Calculated properties

[r2SCAN+rVV10] C15H13Cl2N3O5 [Cc]: N 2p electron count per atom (filled states) = 2.7, band center ε_2p − E_VBM of occupied N states = -6.12 eV, Cl 3p electron count per atom (filled states) = 5.1, band center ε_3p − E_VBM of occupied Cl states = -3.44 eV
[r2SCAN] Ti2Ni5Rh [Pbam]: cell volume per atom = 11.8 Å³ per atom
[r2SCAN+rVV10] FrAmS2 [R-3m]: net magnetization = 0.57 T, spin polarization at EF = 100 %
[r2SCAN+U] La4NiAl3O12 [I4/mmm]: nearest-neighbour bond length d(Ni–O) = 1.85 angstrom, nearest-neighbour bond length d(Al–O) = 1.86 angstrom, nearest-neighbour bond length d(La–O) = 2.68 angstrom
[r2SCAN] zinc metal [P63/mmc]: distance between nearest zinc atoms = 2.59 angstrom
[r2SCAN] Laves phase U2Fe3Ge [P63/mmc]: plasma frequency ωp = 2.28 eV, root mean square (RMS) electron velocity on the Fermi surface = 1.69 ×10⁵ m/s, ρ0 × λ = 18.8 ×10⁻¹⁶ Ω m², plasma frequency along the direction where it is lowest = 1.99 eV, maximum plasma frequency = 2.76 eV, ρλ product along the best axis = 14.4 ×10⁻¹⁶ Ω m²
[r2SCAN] ZnCoON [P4/nmm]: Zn 3d electron count per atom (filled states) = 10, band center ε_3d − E_VBM of occupied Zn states = -6.53 eV, Co 3d electron count per atom (filled states) = 7.0, band center ε_3d − E_VBM of occupied Co states = -3.27 eV, O 2p electron count per atom (filled states) = 5.1, band center ε_2p − E_VBM of occupied O states = -4.19 eV
[r2SCAN] Sr2MgZn2Sn2(PO4)4 [P1]: P 3p electron count per atom (filled states) = 1.0, band center ε_3p − E_VBM of occupied P states = -6.58 eV, O 2p electron count per atom (filled states) = 5.1, band center ε_2p − E_VBM of occupied O states = -4.41 eV
[r2SCAN+U] Rb2PuO3 [C2/m]: nearest-neighbour bond length d(Pu–O) = 2.28 angstrom, nearest-neighbour bond length d(Rb–O) = 2.71 angstrom
[r2SCAN+rVV10] LiInTeS [Cc]: absolute value of eQV_zz/h at the sulfur nucleus = 16.2 MHz, highest ν_NQR(S) = 9.07 MHz
[r2SCAN] Ag4ZrS4 [I-42m]: me* (∥ ab) = 0.45 mₑ, effective electron mass in the c direction = 0.62 mₑ
[r2SCAN+U] Co2P3O10 [C2/c]: elastic constant C44 = 33.4 GPa, elastic constant C55 = 30.4 GPa, elastic constant C66 = 25.1 GPa, elastic constant C15 = -18.9 GPa, elastic constant C25 = -0.2 GPa, elastic constant C35 = -13.7 GPa
[r2SCAN] Sc2Pd5Cu [Pbam]: real part of the dielectric function at 633 nm = 21, ε2 at 633 nm = 32
[r2SCAN+U shifted to the HSE06 gap] LiFePO4 [Cmcm]: refractive index extrapolated to infinite wavelength = 1.72, electronic part of the relative permittivity (εel) = 2.97, real part of the complex refractive index at 589 nm = 1.74, static electronic birefringence = 0.023, optical anisotropy Δn (589 nm) = 0.024, Abbe no. = 58; vs experiment: LiFePO4 (triphylite, Pnma): refractive index = 1.7 (at 589 nm, greatest principal value), size of the birefringence = 0.008
[r2SCAN] Mg2HgZnS4 [I-42m]: electron effective mass m* = 0.24 mₑ
[r2SCAN] MgFe6Ge6 [P6/mmm]: formation energy per atom = -0.06 eV/atom